DFT results

- metallic rhodium [Fm-3m]: v2-sregTM density of electronic states g(E) within roughly 0.4 eV on either side of the Fermi level 1.414 states/eV per atom
- GaCu₄Y₅ [P4/mmm], (110) facet, 9.7 Å film: HSE06 (remark: doubtful: it includes the strain energy of another functional's geometry) surface energy per unit area 1.1 J m⁻²
- WSTe [P63mc], sheet, 2 layers: r2SCAN (remark: doubtful: the gap is so narrow that the bands may be crossed or inverted) calculated direct gap E_g,dir 0.455 eV
- NbTa₂O₆ [P4₂/mnm], neutral V_Nb defect, 36-atom cell, from the pure elements: r2SCAN formation energy 0.6 eV
- WMnAl₂O₈ [Cmmm], (010) facet, 9.7 Å film: PBEsol surface energy per unit area 0.4 J m⁻²
- cristobalite-type PNO [I2₁2₁2₁], neutral Oᵢ defect, 48-atom cell: HSE06 maximum change in position of a host atom 0.363 Å
- karrooite (MgTi2O5) [Cmcm], Ag substituting for Mg, 1 in 6: r2SCAN total magnetization of the cell 1 Bohr magnetons, largest atomic spin magnetic moment 0.481 Bohr magnetons
- C40 CrSi2 [P6222], Cd substituting for Si, 4.17% Cd: mBJ (remark: doubtful: the moment doesn't fit the electron count, so bands are partly filled on this k-mesh) total magnetization of the cell 1.493 Bohr magnetons, largest atomic spin magnetic moment 0.558 Bohr magnetons
- VTa₂TiSi₈ [C2]: HSE06 density of electronic states g(E) within roughly 0.4 eV on either side of the Fermi level 0.342 states/eV per atom
- B₄AsP₃ [P-43m]: LAK atomic volume 12 Å3/atom
- stannite-type SnCdCu₂Te₄, Pb_Cd defect, 1 in 4: PBEsol (remark: doubtful) total magnetization of the cell 0.199 Bohr magnetons, largest atomic spin magnetic moment 0.018 Bohr magnetons
- stannite CCdTS [I-42m], Ca_Cu defect, 1 in 8: MS-PBEl (remark: doubtful: it includes the strain energy of another functional's geometry) substitution energy E_sub -2.3 eV
- Ag₂Pd₃Y₃ [P6₃/mcm], (10-11) facet, 4.4 Å film: PBEsol surface energy per unit area 1.2 J m⁻²
- Zr₃Ba₂O₈ [C2/m], (110) facet, 5.7 Å film: HSE06 mean NN distance 2.078 Å, slab thickness between the outermost nuclei 4.191 Å, minimum distance between any two atoms 1.877 Å
- InAu₂Lu₂ [P4/mbm], Cu_Au defect, 1 in 12: r2SCAN lattice parameter along the a axis 7.729 Å, c-axis length 3.672 Å, mean distance between the dopant and its 9 nearest neighbours 2.887 Å, relative change in volume per atom -0.752 %
- Pd₁₂Sc₃Sb [P4/mmm], neutral V_Pd defect (site 1 of 5), 32-atom cell, from the pure elements: SevenNet-0 (machine-learned potential) formation energy 1.7 eV
- Fe2CoNi5 [Cmmm]: PET-OMat-S (machine-learned potential) modulus of rigidity (Hill average) 95.45 GPa, Young's modulus E in the Hill approximation 242.1 GPa, largest normal-mode wavenumber at the simulation cell's Brillouin-zone center 279.3 cm⁻¹, formation energy referenced to the Cmmm phases of Co₃Ni₅ and Fe₃Ni₅ -34.89 meV/atom, Poisson's ratio (Hill) 0.268, polycrystalline P-wave velocity 5.865 km/s
- Zn₄Cu₂Y₃ [C2/m]: HSE06 (remark: doubtful: it includes the strain energy of another functional's geometry) formation enthalpy -0.3 eV atom⁻¹
- Zn₂IrMg [I-4m2], (100) facet, 7.5 Å film: PBEsol surface energy per unit area 1.5 J m⁻²
- lithium chloride [P4₂/mnm], (101) facet, 10.1 Å film: PBEsol ionization potential 7.4 eV
- InGa2P2Sb [Imm2], (010) surface, 10.3 Å film: optB88-vdW ionization potential 4.4 eV
- LaTa4O12 [Im-3m], neutral La interstitial, 34-atom cell: HISS density of electronic states g(E) within roughly 0.4 eV on either side of the Fermi level 0.122 states/eV per atom
- Sc3AlSe4Te2 [C2]: MACE-MPA-0 (machine-learned potential) atomic volume 27 Å3/atom
- Pt₃SrP [Pm], neutral Sr_Pt defect (12-fold site), 30-atom cell: v2-sregTM density of electronic states g(E) within roughly 0.4 eV on either side of the Fermi level 0.435 states/eV per atom